DFT results

formula	symmetry	system	functional	remark	result
Ir3Te4	R-3m	(11-20) biaxial strain, ε = +0.8%	BLYP	-	density of states within about 0.2 eV of the Fermi level 0.959 states/eV per atom
RbMg4As3	P4/mmm	constrained to the RbMg4Sb3 lattice	DD-RSH-CAM	-	calculated smallest direct gap 1.896 eV
KScSeTe	R3m	-	rVV10	-	volume 29.6 Å³/atom
InSeO3H	P-1	-	SevenNet-0 (machine-learned potential)	-	shear modulus (Hill average) 19.56 GPa; Young's modulus (Hill average) 48.86 GPa; Poisson's ratio (Hill average) 0.249; longitudinal speed of sound in a polycrystal 3.554 km/s; transverse speed of sound in a polycrystal 2.054 km/s; elastic Debye temperature 278.4 K
ScAg5As	P4/mmm	(001) biaxial strain, ε = +2%	HSE06	-	density of states within about 0.2 eV of the Fermi level 0.354 states/eV per atom; energy relative to the unstrained cell 3.695 meV/atom; mean in-plane stress, positive in tension 1.331 GPa
NOCl	Pnma	under an applied pressure of 3 GPa	HSE06+D3	-	lattice constant a 4.942 Å; lattice constant b 3.473 Å; lattice constant c 11.22 Å; density 2.258 g/cm³; mean distance to the nearest neighbour 1.547 Å; shortest distance from O to its first shell of neighbours 1.114 Å
K2NaZrOF5	I4mm	-	r2SCAN	doubtful	mean electron effective mass 6.22 m_e
C5H12Cl2N4OZn	P-1	-	r2SCAN+D3(BJ)	without LO-TO splitting	highest zone-center phonon frequency 3580 cm-1
WTiSn2Se8	C2/m	on the lattice of WTiSn2S8	r2SCAN	-	density of states within about 0.4 eV of the Fermi level 0.423 states/eV per atom
L12 TaCo3	-	shear strain of +1.5% between the [001] and [110] directions	PET-OMat-S (machine-learned potential)	-	energy relative to the unstrained cell 1.409 meV/atom; shear stress 2.488 GPa
GeSi7C2	Imm2	-	LDA	-	density of states within about 0.2 eV of the Fermi level 0.093 states/eV per atom
Ca5Bi2O2	P4/mmm	-	PET-MAD-S 1.6 (machine-learned potential)	-	volume 24.2 Å³/atom